Calculated properties

At the transition-state theory on rev-vdW-DF2//r2SCAN+rVV10 level, the reaction Ru(C6H6)(chd) → Ru(C6H6)* + chd (with further changes of bonds; Ru(C6H6)(chd) = (benzene)(1,3-cyclohexadiene)ruthenium) on methylated amorphous SiO2 as a model for SiOCH, with 2.8 Si–CH3 nm⁻² and 1.4 OH nm⁻² (at a gas pressure of 10 Pa, in a 1.45 nm² simulation cell) (remark: this method missed its lab check on sticking probabilities; a lower path may exist; one patch of a glass that a learned potential made; other bonds change too; the adsorbed product is no minimum; the slab may have a lower form; with estimated vibrations) shows a log10 of the net rate per site in s⁻¹, ignoring competing reactions (150 °C) of -18.6, a log10 of the net rate per site in s⁻¹, ignoring competing reactions (250 °C) of -15.5, a log10 of the net rate per site in s⁻¹, ignoring competing reactions (350 °C) of -13.4 and a log10 of the net rate per site in s⁻¹, ignoring competing reactions (450 °C) of -11.9.